cesium thallium gallium oxide (Cs3Tl2GaO6) [C2/m]; LDA (remark: doubtful: it includes the strain energy of another functional's geometry); mixing enthalpy with respect to R-3m CsTlO2 and R-3m CsGaO2 6.599 meV per atom